Simulation summary

## post-perovskite MgGeO$_{3}$ (Cmcm), Te-for-Ge substitution (Te$_{Ge}$), 1 in 6
r²SCAN results
ΔE$_{sub}$: 4.60 eV

## Ge3BiGaTe6 (Cm)
optB86b-vdW results
remark: doubtful: the average over energy may be far from the value at the Fermi level itself, and can even change the other way
density of states N(E) averaged over approximately E$_{F}$ ± 0.4 eV: 0.364 states/eV per atom

## Pd$_{2}$AgZn (Fm-3m)
r²SCAN+rVV10 results
density of states N(E) averaged over approximately E$_{F}$ ± 0.4 eV: 0.216 states/eV per atom

## Hf$_{2}$ZrRu$_{3}$Ge$_{2}$Si (Amm2)
r²SCAN results
volumetric mass density: 10.66 g/cm^3
mean nearest-neighbor separation: 2.579 Å
lattice parameter a: 3.665 Å
b: 11.67 Å
lattice constant c: 6.737 Å
average distance from Hf to its 11 nearest neighbors: 2.886 Å

## In$_{3}$AlAsSb$_{3}$ (P3m1), P-for-As substitution (P$_{As}$), 1 in 4
BEEF-vdW results
ΔE$_{sub}$: 0.21 eV

## LaPtGe$_{2}$ (Cmcm)
PBEsol results
remark: without LO-TO splitting
highest Γ-point phonon frequency: 241 1/cm

## CaCu$_{4}$In (F-43m), neutral Cu vacancy (V$_{Cu}$), 24-atom cell
PBEsol results
density of states N(E) averaged over approximately E$_{F}$ ± 0.4 eV: 0.451 states/eV per atom

## MgSc$_{4}$PtCu$_{2}$ (R-3m), (10-10) face, 5.4 Å film
HISS results
density of states N(E) averaged over approximately E$_{F}$ ± 0.2 eV: 0.597 states/eV per atom

## ScIrGa$_{2}$ (P2$_{1}$/m), Ti-for-Sc substitution (Ti$_{Sc}$), 1 in 8
PBEsol results
density of states N(E) averaged over approximately E$_{F}$ ± 0.4 eV: 0.574 states/eV per atom

## Hf$_{4}$NbCN$_{4}$ (R3m), neutral H in an interstitial position (H$_{i}$), 30-atom cell, from the pure elements
r²SCAN-L results
remark: doubtful: it includes the strain energy of another functional's geometry
E$_{form}$: 1.29 eV

## CaPS$_{3}$ (C2/m)
PET-MAD-S 1.6+D3(BJ) (machine-learned potential) results
heat of formation: -1.28 eV atom⁻¹

## V$_{10}$Mo (C2/m), (001) face, 16.8 Å film
HSE06 results
theoretical band-gap energy: 0.00 eV

## Fe$_{8}$Al$_{2}$Si (C2/m), (100) face, 15.0 Å film
HISS results
density of states N(E) averaged over approximately E$_{F}$ ± 0.2 eV: 0.248 states/eV per atom
degree of spin polarisation around E$_{F}$: 5.02 %
maximum atom-resolved spin moment: 3.232 Bohr magnetons

## PtO$_{2}$ (Pa-3), (001) face, 12.3 Å film
PBEsol results
surface energy σ: 1.56 J/m2

## Gd$_{6}$AsO$_{8}$ (Cm), close pair
r²SCAN results
remark: doubtful: the cells may differ in a second way, such as a distortion that only some of them made, so their differences needn't come from the stated change
energy of the pair relative to the two isolated defects: -7.506 eV

## CuAl4 (R-3m)
HSE06 results
density of states N(E) averaged over approximately E$_{F}$ ± 0.2 eV: 0.297 states/eV per atom